First-principles data

formula & symmetry & system & theory & E$_{f}$ [eV] \\
\hline
YMnW2O8 & P-1 & neutral Mn vacancy, Mn-rich & r2SCAN+U & 1.42 \\
skutterudite Sn$_{3}$Ir$_{2}$S$_{3}$ & - & neutral V$_{\mathrm{S}}$ defect, in the sulfur-rich limit & r²SCAN & 3.47 \\
AlZr4N3 & P63/mmc & neutral Al vacancy, Al-rich & r²SCAN & 2.94 \\
KPbVO4 & Pnma & neutral O vacancy, O-rich & r²SCAN & 4.83 \\
orthorhombic MgCd$_{2}$Se$_{3}$ & Imm2, No. 44 & neutral V$_{\mathrm{Se}}$ defect, in the selenium-rich limit & r2SCAN+rVV10 & 3.17 \\
LiSr4B3N6 & Im-3m & neutral B vacancy, B-rich & r²SCAN & 4.81 \\
rhombohedral Al$_{3}$O$_{3}$N & R$\bar{3}$m, No. 166 & neutral V$_{\mathrm{Al}}$ defect, in the aluminum-rich limit & r²SCAN & 9.09 \\
Ta3Nb2Ge4 & P21/c & neutral Ta vacancy, Ta-rich & r²SCAN & 0.51 \\
rhombohedral Sc$_{6}$IrO$_{12}$ & R$\bar{3}$, No. 148 & neutral V$_{\mathrm{O}}$ defect, in the oxygen-rich limit & r²SCAN & 2.30 \\
cubic Ag$_{3}$ZrTe$_{4}$ & P$\bar{4}$3m, No. 215 & neutral V$_{\mathrm{Te}}$ defect, in the tellurium-rich limit & r2SCAN+rVV10 & 1.96 \\
triclinic Hf$_{15}$SiO$_{32}$ & P1, No. 1 & neutral V$_{\mathrm{O}}$ defect, in the oxygen-rich limit & r²SCAN & 6.21 \\
tetragonal LiSc$_{3}$Ru$_{2}$ & P4/mmm, No. 123 & neutral V$_{\mathrm{Sc}}$ defect, in the scandium-rich limit & r²SCAN & 3.20 \\
monoclinic LiAsSe$_{2}$ & Cc, No. 9 & neutral V$_{\mathrm{Se}}$ defect, in the selenium-rich limit & r²SCAN & 1.06 \\
Mg2PN3 & Cmc21 & neutral Mg vacancy, Mg-rich & r²SCAN & 6.18 \\
rhombohedral La$_{2}$Ag$_{2}$Zn$_{15}$ & R$\bar{3}$m, No. 166 & neutral V$_{\mathrm{Zn}}$ defect, in the zinc-rich limit & r²SCAN & 1.04 \\
monoclinic CuGaTeS & Cc, No. 9 & neutral V$_{\mathrm{S}}$ defect, in the sulfur-rich limit & r²SCAN & 2.92 \\